Simulation summary

According to DFT (PBEsol), Au2In [#194] has a V/N of 19 A^3/atom.